Simulation summary

24R-SiC / HSE06 / computed smallest valence-to-conduction band separation at the same k-point 3.80 eV; vs expt.: SiC (cubic, F-43m): smallest direct gap 6.0 eV (300 K)
Fe5Ir3 (P4/mmm) / r2SCAN / maximum local magnetic moment 3.29 μB / net magnetization 2.05 T / abs((N_↑ − N_↓)/(N_↑ + N_↓)) at EF 33 % / energy change from FM to the most stable non-FM ordering 41 meV per magnetic atom
cubic double perovskite Sr2AlNbO6 / r²SCAN0 / computed smallest valence-to-conduction band separation at the same k-point 5.73 eV / computed Eg^SOC 5.69 eV / volumetric mass density 5.61 g/cm³ / energy above the convex hull of competing phases -51 meV atom⁻¹
Sr4Ir2O9 (P-3m1) / r2SCAN / ΔEf -2.1 eV atom⁻¹